Calculated properties

At the DFT (PBE) level, Ga5Ba [P6/mmm, hexagonal] shows a K_0 of 38 GPa.
According to DFT (PBEsol), NaCl-type ScAs has a K_0 of 93 GPa.
At the DFT (PBEsol) level, half-Heusler BiMgLi [F-43m, cubic] shows a K_0 of 34 GPa.
At the PET-OMat-S (machine-learned potential) level, NiSbSe4 [P2/m, monoclinic] (remark: doubtful: it relaxed to a cell whose proportions differ from the given one's by over 8%) shows a K_0 of 25 GPa.
At the MACE-MPA-0+D3(BJ) (machine-learned potential) level, Ag2HgSiTe4 [I-42m] shows a K_0 of 42 GPa.
At the DFT-LDA level, CdAlS2Cl [P2/m] shows a K_0 of 51 GPa.
According to PET-OMAD-S (machine-learned potential), Ga3BP3Sb [Pmm2, orthorhombic] has a K_0 of 84 GPa.
According to SevenNet-l3i5 (machine-learned potential), Sn6Cu5Au [C2/m, monoclinic] has a K_0 of 73 GPa.
At the r2SCAN meta-GGA level, body-centered cubic Nb shows a K_0 of 174 GPa. As measured, Nb (Im-3m) has a bulk modulus of 170.3 GPa (bcc).
According to revPBE, Mg4N [Pm-3m, cubic] has a K_0 of 60 GPa.
At the MACE-MPA-0 (machine-learned potential) level, L12 PdCu3 [Pm-3m] shows a K_0 of 142 GPa.
At the DFT (PBE) level, InP [P6_3mc, hexagonal] (in the InAs lattice) shows a K_0 of 33 GPa. In experiments on unstrained InP (zincblende, F-43m), the bulk modulus is 71.1 GPa (single crystal, 300 K, from measured elastic constants, ultrasonic wave velocities).
At the PET-OMAD-S (machine-learned potential) level, Zn3GeSSe2Te [Pm] shows a K_0 of 51 GPa.
At the r2SCAN meta-GGA level, MgGeAs2 [I-42d] shows a K_0 of 60 GPa.
At the rev-vdW-DF2 level, Ir3Ga [Pm-3m] shows a K_0 of 284 GPa.
According to MACE-MPA-0 (machine-learned potential), In2YN3 [P-3m1, trigonal] has a K_0 of 149 GPa.
According to PET-MAD-S 1.6 (machine-learned potential), ordered Si0.125Ge0.875 [P-43m, cubic] has a K_0 of 65 GPa.
At the PET-MAD-S 1.6 (machine-learned potential) level, ordered Mg0.375Zn0.625Te [Pmm2, orthorhombic] (Pmm2 configuration, 54% heteroatomic pairs) shows a K_0 of 42 GPa.
According to SevenNet-l3i5 (machine-learned potential), Al4SnMgO8 [C2/m, monoclinic] has a K_0 of 163 GPa.
At the PET-OMat-S (machine-learned potential) level, Mn2NiAuAs2 [R3m] shows a K_0 of 95 GPa.
At the r2SCAN meta-GGA level, Nb4GeC3 [P-43m] shows a K_0 of 167 GPa.
According to MACE-MPA-0 (machine-learned potential), NiPtZr2Si2 [P2_1/m, monoclinic] has a K_0 of 169 GPa.
At the SevenNet-l3i5+D3(BJ) (machine-learned potential) level, t-ZrO2 shows a K_0 of 171 GPa. Measurements on ZrO2 (phase not stated) find a bulk modulus of 212 GPa.
At the SevenNet-0 (machine-learned potential) level, Ni5Co3Ru2 [P-6m2, hexagonal] shows a K_0 of 224 GPa.